DFT results

Task: estimate the HSE06 (VASP, on a learned potential's structure, hybrid on mesh: True, mesh: 2, spin orbit: False) result for P migration along the O–Ge–O path (Ge substituting for Si⁴⁺) at the Si(001)/SiO$_2$ interface (model A, around site 28, Si–O–Si angles of 148° and 148°).
Answer: migration barrier E$_m$ 1.61 eV

Q: What does HSE06 (CP2K, on a learned potential's structure, auxiliary basis: admm-tz2p) give for the interfacial Si diffusion step in Si(110)/SiO$_2$ model D with -0.1% strain (route Si²⁺–O–Si³⁺, across #12, θ(Si–O–Si) = 134°)?
A: The migration barrier E$_m$ is 1.23 eV.

Task: estimate the HSE06 (VASP, on relaxed structures, arrangements: 3, test path: True) result for B migration along Si¹⁺–O–Si⁴⁺ at the Si(110)/SiO$_2$ interface (model A, crossing 34, Si–O–Si angle 164°) under +0.7% strain.
Answer: migration barrier E$_m$ 0.98 eV

Q: What does HSE give for Ge hopping along Al(for Si⁰)-Si³⁺-O at a Si(110)/SiO2 interface, model E (entry 54: Si-Si 2.30 Å, Si-O-Si 146°)?
A: The migration barrier E$_m$ is 3.81 eV.

Task: estimate the HSE result for O hopping along O-Si⁴⁺-O in amorphous SiO2, model D (around 60: Si-O-Si 127° and 130°).
Answer: migration barrier E$_m$ 2.34 eV

Q: What does HSE06 (VASP, on relaxed structures, arrangements: 3, force limit: 0.15, test path: True) give for P migration along the Si¹⁺–O–Si²⁺ path at a rough Si(001)/SiO$_2$ interface (across 19, Si–O–Si bond angle 146°)?
A: The migration barrier E$_m$ is 0.56 eV.

Task: estimate the HSE result for carbon diffusing along Si³⁺–O–Si⁴⁺ bridge 12 (bond angle 141°) in SiO$_2$/Si(110) interface model A strained by -0.1%.
Answer: migration barrier E$_m$ 0.63 eV

Q: What does r2SCAN (VASP, relaxed, force limit: 0.015, mesh: 1) give for the O–V–CH$_2$ pathway for oxygen migration in a-SiO$_2$ containing an oxygen vacancy (vanadium in place of Si⁴⁺, CH$_2$ in place of O, around site 63, Si–O–Si angles of 127° and 147°)?
A: The migration barrier E$_m$ is 0.0900 eV.

Q: What does HSE06 (VASP, on relaxed structures, force limit: 0.02, mesh: 1, spin orbit: False) give for the Si(110)/SiO$_2$ interfacial Ge hop (model D, path CH$_2$–Si⁴⁺–CH$_2$ around site 6, CH$_2$ in place of O, θ(Si–O–Si) = 127°, 123°)?
A: The migration barrier E$_m$ is 0.36 eV.

Task: estimate the r2SCAN (VASP, on a learned potential's structure) result for Se hopping along O-Si⁴⁺-O at a Si(001)/SiO2 interface, model A (around 21: Si-O-Si 144° and 139°).
Answer: migration barrier E$_m$ 0.3 eV

Q: What does HSE06 (VASP, on a learned potential's structure, mesh: 2, spin orbit: False) give for Si migration along the Si⁰–Ge–O path, with Ge substituting for Si³⁺, at the Si(001)/SiO$_2$ interface (model A, entry 1, Si–Si distance 2.39 Å, Si–O–Si angle 118°)?
A: The migration barrier E$_m$ is 0.96 eV.

Task: estimate the r2SCAN (VASP, on a learned potential's structure, spin orbit: False) result for arsenic migrating along Si⁰-Si²⁺-O (entry 30, with 2.35 Å Si-Si bond and 138° Si-O-Si angle) at the model E interface between (110) silicon and SiO$_2$ at a strain of +1.0%.
Answer: migration barrier E$_m$ 0.71 eV

Q: What does r2SCAN (VASP, on a learned potential's structure) give for S hopping along Si²⁺-O-Si³⁺ at a Si(110)/SiO2 interface, model C (across 31: Si-O-Si 153°)?
A: The migration barrier E$_m$ is 0.2 eV.

Task: estimate the HSE06 (VASP, on relaxed structures, cutoff ev: 550, fock grid: Normal, force limit: 0.02, mesh: 3, test path: True) result for a single H hop via Si⁰-Si²⁺-O (q = +1, Si(001)/SiO$_2$ interface, model A, entry no. 20, r(Si-Si) = 2.36 Å, θ(Si-O-Si) = 139°).
Answer: migration barrier E$_m$ 0.96 eV

Task: estimate the r2SCAN (VASP, on a learned potential's structure, spin orbit: False) result for O hopping along O-Sn(for Si⁴⁺)-O in amorphous SiO2, model A (around 49: Si-O-Si 131° and 146°) at -2.2% strain.
Answer: migration barrier E$_m$ 0.94 eV

Q: What does HSE06 (CP2K, on relaxed structures, arrangements: 3, test path: True) give for the (CH$_2$)_O→Si⁴⁺→O hop of Si at the Si(001)–SiO$_2$ interface (model A, around no. 7, θ(Si–O–Si) = 131°, 134°)?
A: The migration barrier E$_m$ is 0.9 eV.